compound & space group & method & compression modulus [GPa] \\
\hline
ZnCd$_{2}$S$_{2}$Se & Cmc2$_{1}$, orthorhombic & GGA-PBEsol & 63 \\
Y$_{2}$SbTe & P4/mmm, tetragonal & GGA-PBEsol & 68 \\
cobalt phosphosulfide & P2$_{1}$/c, monoclinic & GGA-PBEsol & 174 \\
SnSc$_{5}$ZrMg & Amm2, orthorhombic & PET-OMat-S (machine-learned potential) & 61 \\
HgCdMg$_{3}$SeTe$_{4}$ & Cm, monoclinic & MACE-MPA-0+D3(BJ) (machine-learned potential) & 40 \\
AlPtW$_{5}$Ti & Pmm2, orthorhombic & GGA-PBEsol & 267 \\
Ni$_{2}$Co$_{2}$TiZr$_{3}$Ge$_{4}$ & Pm, monoclinic & PET-OMat-S (machine-learned potential) & 151 \\
Sn$_{3}$PtBa & Fmm2, orthorhombic & GGA-PBEsol & 70 \\
InPt$_{4}$NiFe$_{2}$ & Fmmm, orthorhombic & MACE-MPA-0 (machine-learned potential) & 187 \\
Mg3TiRh4 & R-3m & GGA-PBEsol & 150 \\
Ni$_{2}$Pd$_{5}$Co$_{3}$ & P3m1, trigonal & MACE-MPA-0 (machine-learned potential) & 167 \\
AlNi$_{2}$P & P2$_{1}$/c, monoclinic & MACE-MPA-0 (machine-learned potential) & 144 \\
CaC$_{2}$N$_{2}$S$_{2}$ & C2/c, monoclinic & PET-MAD-S 1.6 (machine-learned potential) & 32 \\
AgPt3Cu2Al10 & Amm2 & MACE-MPA-0 (machine-learned potential) & 112 \\
BiHgRbBr$_{6}$ & P312, trigonal & GGA-PBEsol & 11 \\
Cd4Zn6Se3STe6 & Cm & Stillinger-Weber (force field) & 56 \\